Simulation summary

Within PBEsol, the polar Pca2₁ phase of HfO$_2$ with 6.25 cat.% La and compensating vacancies on 1.56% of O sites, the La filling adjacent cation planes perpendicular to b in turn (at zero stress, Hf$_{30}$La$_2$O$_{63}$ supercell without domain walls, tensor axes: 1 long axis, 3 along P (P = 0 in fluorite)) (remark: not checked against measurements) is found to have a piezoelectric stress constant e33 of -1.60 C m⁻², a piezoelectric stress constant e31 of -1.83 C m⁻², a piezoelectric stress constant e32 of -1.46 C m⁻², a piezoelectric stress constant e15 of -0.36 C m⁻² and a piezoelectric stress constant e24 of 0.61 C m⁻².